Computed values

With HSE06 hybrid DFT, we obtain for F$_{O}$ in PZT 50/50 (space group No. 160) (Wyckoff position 9b, coordinated by 1 Ti and 1 Zr at 2.05 Å on average) (remark: this method missed its lab check on levels) a zero-phonon line for hole capture in charge state 0 of 3.10 eV, a relaxation energy for hole capture in charge state 0 of 1.03 eV, a mean energy of the phonons coupled to hole capture by a centre of charge 0 of 79 meV, a classical NMP hole-capture barrier (initial charge state 0) of 1.04 eV, a luminescence band maximum for radiative capture of a hole by the defect with charge 0 of 2.07 eV and a luminescence band width at 300 K for capture of a hole by the defect with charge 0 of 0.71 eV.
With r2SCAN+rVV10 with HSE06 band edges, we obtain for W$_{Hf}$ in CdI2-type hafnium disulphide a no-phonon line energy for electron trapping by the defect in charge state +1 of 1.06 eV, a relaxation energy E$_{rel}$ (electron capture, initial charge +1) of 0.41 eV, an average phonon energy for electron capture in charge state +1 of 29 meV, a Huang–Rhys factor (lower bound) for electron capture in the +1 charge state of 14.1, a classical NMP barrier (e⁻ capture, initial charge state +1) of 0.26 eV and an emission linewidth at 300 K for electron capture by the +1 charge state of 0.36 eV.
Calculations on Ga$_{Y}$ in rhombohedral yttrium oxyfluoride (space group No. 166) with r2SCAN with HSE06 band edges yield a zero-phonon line for hole capture in charge state -2 of 4.76 eV, a relaxation energy for hole capture in charge state -2 of 1.73 eV, a mean energy of the phonons coupled to hole capture by a centre of charge -2 of 43 meV, a lower bound on the Huang–Rhys factor S for hole capture in charge state -2 of 40.1, a classical NMP hole-capture barrier (initial charge state -2) of 1.33 eV and a luminescence band width at 300 K for capture of a hole by the defect with charge -2 of 0.78 eV.
With HSE06 hybrid DFT, we obtain for Br$_{Se}$ in 2H-molybdenum diselenide (space group No. 194) (remark: this method missed its lab check on levels) a zero-phonon line for hole capture in charge state 0 of 0.93 eV, a relaxation energy for hole capture in charge state 0 of 0.14 eV, a mean energy of the phonons coupled to hole capture by a centre of charge 0 of 27 meV, a lower bound on the Huang–Rhys factor S for hole capture in charge state 0 of 5.4, a classical NMP hole-capture barrier (initial charge state 0) of 1.06 eV and a luminescence band maximum for radiative capture of a hole by the defect with charge 0 of 0.78 eV.
Calculations on W$_{Ce}$ in ceria (cerium dioxide) with HSE06 hybrid DFT yield a zero-phonon line for hole capture in charge state +1 of 3.05 eV, a relaxation energy for hole capture in charge state +1 of 0.88 eV, a mean energy of the phonons coupled to hole capture by a centre of charge +1 of 63 meV, a lower bound on the Huang–Rhys factor S for hole capture in charge state +1 of 14.1, a classical NMP hole-capture barrier (initial charge state +1) of 1.33 eV and a luminescence band maximum for radiative capture of a hole by the defect with charge +1 of 2.17 eV.
With DD-RSH-CAM, we obtain for Pd$_{Zn}$ in wurtzite zinc(II) oxide (space group No. 186) a zero-phonon line for hole capture in charge state 0 of 2.07 eV, a relaxation energy for hole capture in charge state 0 of 0.89 eV, a mean energy of the phonons coupled to hole capture by a centre of charge 0 of 55 meV, a lower bound on the Huang–Rhys factor S for hole capture in charge state 0 of 16.1, a classical NMP hole-capture barrier (initial charge state 0) of 0.39 eV and a luminescence band maximum for radiative capture of a hole by the defect with charge 0 of 1.18 eV.
With DD-RSH-CAM, we obtain for Na$_{Ti}$ in anatase titania a no-phonon line energy for electron trapping by the defect in charge state -2 of 2.61 eV, a relaxation energy E$_{rel}$ (electron capture, initial charge -2) of 1.82 eV, an average phonon energy for electron capture in charge state -2 of 56 meV, a Huang–Rhys factor (lower bound) for electron capture in the -2 charge state of 32.5 and a classical NMP barrier (e⁻ capture, initial charge state -2) of 0.08 eV.
Calculations on Sb$_{Si}$ in zircon-type hafnium orthosilicate with DD-RSH-CAM (remark: a charge may not be stable; this method missed its lab check on levels) yield a zero-phonon line for hole capture in charge state 0 of 5.14 eV, a relaxation energy for hole capture in charge state 0 of 1.90 eV, a mean energy of the phonons coupled to hole capture by a centre of charge 0 of 62 meV, a lower bound on the Huang–Rhys factor S for hole capture in charge state 0 of 30.7, a classical NMP hole-capture barrier (initial charge state 0) of 1.39 eV and a luminescence band maximum for radiative capture of a hole by the defect with charge 0 of 3.24 eV.
With DD-RSH-CAM, we obtain for K$_{Ge}$ in diamond-cubic germanium (remark: an unsure finite-size correction; a charge may not be stable; not converged with the cell's size; this method missed its lab check on levels) a zero-phonon line for hole capture in charge state -2 of 0.49 eV.
Calculations on B$_{O}$ in baddeleyite-type hafnia (Wyckoff position 4e, coordinated by 3 Hf and 1 O at an average distance of 2.19 Å) with r2SCAN with HSE06 band edges yield a no-phonon line energy for electron trapping by the defect in charge state +4 of 2.95 eV, a relaxation energy E$_{rel}$ (electron capture, initial charge +4) of 1.74 eV and an emission linewidth at 300 K for electron capture by the +4 charge state of 0.73 eV.
With r2SCAN with HSE06 band edges, we obtain for F$_{N}$ in zinc-blende boron nitride a zero-phonon line for hole capture in charge state +1 of 3.97 eV, a relaxation energy for hole capture in charge state +1 of 0.32 eV, a mean energy of the phonons coupled to hole capture by a centre of charge +1 of 128 meV, a lower bound on the Huang–Rhys factor S for hole capture in charge state +1 of 2.5, a classical NMP hole-capture barrier (initial charge state +1) of 10.28 eV and a luminescence band width at 300 K for capture of a hole by the defect with charge +1 of 0.48 eV.
Calculations on B on C's site in 4H-SiC (space group P63mc) (on the 2a site with 4 Si neighbours at a mean 1.89 Å) with HSE06 hybrid DFT (remark: a charge may not be stable; not checked against measurements) yield a no-phonon line energy for electron trapping by the defect in charge state 0 of 2.54 eV, a relaxation energy E$_{rel}$ (electron capture, initial charge 0) of 0.41 eV, an average phonon energy for electron capture in charge state 0 of 87 meV, a Huang–Rhys factor (lower bound) for electron capture in the 0 charge state of 4.7, a classical NMP barrier (e⁻ capture, initial charge state 0) of 2.76 eV and a PL band maximum ħω_max for radiative capture of a CBM electron in charge state 0 of 2.13 eV.
With HSE06 hybrid DFT, we obtain for B$_{i}$ in monoclinic arsenic selenide (remark: a lower state may be missing; this method missed its lab check on levels) a zero-phonon line for hole capture in charge state 0 of 1.09 eV, a relaxation energy for hole capture in charge state 0 of 0.52 eV, a mean energy of the phonons coupled to hole capture by a centre of charge 0 of 12 meV, a lower bound on the Huang–Rhys factor S for hole capture in charge state 0 of 42.4, a classical NMP hole-capture barrier (initial charge state 0) of 0.15 eV and a luminescence band maximum for radiative capture of a hole by the defect with charge 0 of 0.56 eV.
Calculations on Hf on Mg's site in MgO (space group Fm-3m) with r2SCAN with HSE06 band edges yield a zero-phonon line for hole capture in charge state +1 of 5.66 eV, a relaxation energy for hole capture in charge state +1 of 1.28 eV, a mean energy of the phonons coupled to hole capture by a centre of charge +1 of 80 meV, a lower bound on the Huang–Rhys factor S for hole capture in charge state +1 of 16.0, a classical NMP hole-capture barrier (initial charge state +1) of 3.74 eV and a luminescence band width at 300 K for capture of a hole by the defect with charge +1 of 0.79 eV.
Calculations on interstitial H in cubic BAs (space group F-43m) with HSE06 hybrid DFT (remark: not checked against measurements) yield a zero-phonon line for hole capture in charge state -1 of 0.97 eV and a relaxation energy for hole capture in charge state -1 of 0.56 eV.
With r2SCAN with HSE06 band edges, we obtain for Pd$_{Si}$ in α-silicon nitride (Wyckoff position 6c, coordinated by 4 N at an average distance of 1.74 Å) a zero-phonon line for hole capture in charge state -2 of 3.48 eV, a relaxation energy for hole capture in charge state -2 of 0.96 eV, a mean energy of the phonons coupled to hole capture by a centre of charge -2 of 62 meV, a classical NMP hole-capture barrier (initial charge state -2) of 1.64 eV and a luminescence band width at 300 K for capture of a hole by the defect with charge -2 of 0.63 eV.